DFT results

[PBEsol+DMFT] orthorhombic ordered Cs0.5Rb1.5MnSb2 in Amm2: calculated band gap = 0.00 eV
[GGA-PBEsol] hexagonal Pt3Mo in P63/mmc: density = 18.85 g/cm³, mean distance to the nearest neighbour = 2.697 Å, lattice constant a = 5.502 Å, lattice constant c = 4.578 Å, mean distance from the Pt site to its 12 nearest neighbours = 2.773 Å
[r²SCAN] trigonal Cu2AsCl in P3m1, P = 3 GPa: change in volume = -3.824 %
[HSE] Mg2MnWO6 in P21/c, spins ferromagnetic: largest spin moment on one atom = 4.525 μB
[GGA-PBEsol] tetragonal NiPt6Ru in P4/mmm: volume = 14.3 Å³/atom
[r2SCAN+rVV10] orthorhombic CO2 (carbon dioxide) in Pnma: hole mass (harmonic mean over directions) = 4.189 m_e
[GGA-PBEsol] monoclinic indium niobate, -2% equibiaxial strain in (001): mean electron effective mass = 1.19 m_e
[r²SCAN] tetragonal AuLaSe in P4/nmm: formation energy = -1.34 eV/atom
[r2SCAN+D3(BJ)] monoclinic CH7P7O4 in Pc: volume = 14.2 Å³/atom
[r²SCAN] tetragonal Ga4MoVZr in I-4m2: density of states within about 0.2 eV of the Fermi level = 0.520 states/eV per atom
[GGA-PBEsol] monoclinic MgGeN2 (magnesium germanium nitride) in Cm: lowest optical phonon at the zone centre (negative if imaginary) = 139.4 cm⁻¹, mean electronic relative permittivity = 5.317, long-wavelength refractive index (mean over directions) = 2.306
[DFT-LDA] tetragonal Sn4AlAu3La2 in P-4m2: density of states within about 0.2 eV of the Fermi level = 0.275 states/eV per atom
[GGA-PBEsol] FePtPdCo in I-4m2: density of states within about 0.2 eV of the Fermi level = 0.731 states/eV per atom, mean Fermi velocity = 3.489 10⁵ m/s, spin polarisation near the Fermi level = -51.27 %, largest spin moment on one atom = 2.965 μB, orbital moment of the most magnetic element = 0.074 μB
[r²SCAN] orthorhombic CuLaO3 in Ama2: hole mass (harmonic mean over directions) = 2.863 m_e
[r2SCAN+D3(BJ)] cubic Kr (krypton) in Im-3m, P = 4 GPa: volume = 32.6 Å³/atom
[DFT-LDA] tetragonal HgCu2Sc3 in P4/mmm: volume = 17.4 Å³/atom
[GGA-PBEsol] tetragonal CuIr3Zr2Si4 in P-4m2, +3% equibiaxial strain in (001): density of states within about 0.2 eV of the Fermi level = 0.489 states/eV per atom, mean in-plane stress, positive in tension = 4.098 GPa
[HSE] cubic CdCoRhTi in F-43m: density of states within about 0.2 eV of the Fermi level = 0.121 states/eV per atom, shear modulus (Hill average) = 81.50 GPa, Young's modulus (Hill average) = 213.3 GPa, elastic constant C11 = 279.6 GPa, elastic constant C12 = 138.6 GPa, elastic constant C44 = 89.78 GPa
[WC] cubic AuCo4Ta in F-43m, spin-unpolarized: density of states within about 0.2 eV of the Fermi level = 1.834 states/eV per atom
[DFT-LDA] rhombohedral ScCaSeS in R3m: volume = 19.9 Å³/atom
[GGA-PBEsol] tetragonal Ni8IrCoNb2 in P-4m2: net magnetic moment = 0.24 μB/atom
[SOGGA11] orthorhombic CoMo5Nb6 in Immm: calculated band gap = 0.00 eV
[r²SCAN] Ag5PO4Te in P4/nmm: calculated band gap = 0.73 eV
[GGA-PBEsol] Rh2SiAs in Pmc21: calculated band gap = 0.00 eV